DFT results

RPBE run on pseudomorphic tantalum on a bare TiN (111) surface terminated by titanium (remark: the same calculation in r2SCAN+rVV10 missed its lab check on wetting; the slab's magnetism may be an artefact) finished: energy change per atom on transferring metal from its unstrained bulk to monolayer 1 (negative when it wets) = 0.22 eV, differential formation energy per atom of monolayer 2 (reference: unstrained bulk metal) = 0.01 eV, differential formation energy per atom of monolayer 3 (reference: unstrained bulk metal) = 0.10 eV, change in surface energy on adding the first monolayer, relative to the bulk metal = 0.45 J/m^2, binding energy per atom of the first monolayer relative to free atoms (positive = bound) = 7.26 eV
PBEsol run on pseudomorphic Nb film on Ir(110) (remark: the same calculation in r2SCAN+rVV10 missed its lab check on wetting) finished: energy change per atom on transferring metal from its unstrained bulk to monolayer 1 (negative when it wets) = -1.10 eV, differential formation energy per atom of monolayer 2 (reference: unstrained bulk metal) = 0.31 eV, differential formation energy per atom of monolayer 3 (reference: unstrained bulk metal) = 0.16 eV, change in surface energy on adding the first monolayer, relative to the bulk metal = -1.71 J/m^2, energy change per atom on swapping the first monolayer with the substrate's outermost layer = -0.39 eV
r2SCAN+rVV10 run on pseudomorphic Rh film on Ir(100) (remark: this method missed its lab check on wetting) finished: energy change per atom on transferring metal from its unstrained bulk to monolayer 1 (negative when it wets) = -0.31 eV, differential formation energy per atom of monolayer 2 (reference: unstrained bulk metal) = 0.06 eV, differential formation energy per atom of monolayer 3 (reference: unstrained bulk metal) = 0.00 eV, change in surface energy on adding the first monolayer, relative to the bulk metal = -0.68 J/m^2, binding energy per atom of the first monolayer relative to free atoms (positive = bound) = 6.10 eV, energy change per atom on swapping the first monolayer with the substrate's outermost layer = 0.32 eV
r2SCAN+rVV10 run on pseudomorphic Ti film on Pt(100) (remark: this method missed its lab check on wetting) finished: energy change per atom on transferring metal from its unstrained bulk to monolayer 1 (negative when it wets) = -1.20 eV, differential formation energy per atom of monolayer 2 (reference: unstrained bulk metal) = -0.16 eV, differential formation energy per atom of monolayer 3 (reference: unstrained bulk metal) = 0.03 eV, change in surface energy on adding the first monolayer, relative to the bulk metal = -2.50 J/m^2, binding energy per atom of the first monolayer relative to free atoms (positive = bound) = 6.08 eV, energy change per atom on swapping the first monolayer with the substrate's outermost layer = -1.75 eV